When a single Rh adatom at an A-type step on Rh(111) with Bi in every other edge site is calculated with transition-state theory on r²SCAN+rVV10 with PBEsol's prefactor (remark: this method missed its lab check on barriers; the adatom is metastable, as it's lower once it enters or rearranges the surface; the slab's magnetism may be an artefact; the added element's arrangement is assumed), the ledge-diffusion hop rate per path along the step bottom at 25 °C is 120 s⁻¹, the ledge-diffusion hop rate per path along the step bottom at 100 °C is 15000 s⁻¹, the ledge-diffusion hop rate per path along the step bottom at 250 °C is 3.9e+06 s⁻¹ and the ledge-diffusion hop rate per path along the step bottom at 400 °C is 8.5e+07 s⁻¹.
When a single Ta adatom at a type-A step edge (square microfacet) of Ru(0001) is calculated with transition-state theory on r²SCAN+rVV10 with PBEsol's prefactor (remark: this method missed its lab check on barriers; the slab's magnetism may be an artefact), the ledge-diffusion hop rate per path along the step bottom at 25 °C is 0.00014 s⁻¹, the ledge-diffusion hop rate per path along the step bottom at 100 °C is 0.27 s⁻¹, the ledge-diffusion hop rate per path along the step bottom at 250 °C is 1500 s⁻¹ and the ledge-diffusion hop rate per path along the step bottom at 400 °C is 180000 s⁻¹.
When a single Ag adatom at a close-packed step of Cu(100) is calculated with transition-state theory on r²SCAN+rVV10 (remark: this method missed its lab check on barriers), the ledge-diffusion hop rate per path along the step bottom at 25 °C is 1.1e+08 s⁻¹, the ledge-diffusion hop rate per path along the step bottom at 100 °C is 8.1e+08 s⁻¹, the ledge-diffusion hop rate per path along the step bottom at 250 °C is 8e+09 s⁻¹ and the ledge-diffusion hop rate per path along the step bottom at 400 °C is 2.8e+10 s⁻¹.
When Cu adatom at a close-packed Mo(110) step is calculated with transition-state theory on r²SCAN+rVV10 (remark: this method missed its lab check on barriers; the slab's magnetism may be an artefact), the ledge-diffusion hop rate per path along the step bottom at 25 °C is 960000 s⁻¹, the ledge-diffusion hop rate per path along the step bottom at 100 °C is 1.9e+07 s⁻¹, the ledge-diffusion hop rate per path along the step bottom at 250 °C is 5.7e+08 s⁻¹ and the ledge-diffusion hop rate per path along the step bottom at 400 °C is 3.8e+09 s⁻¹.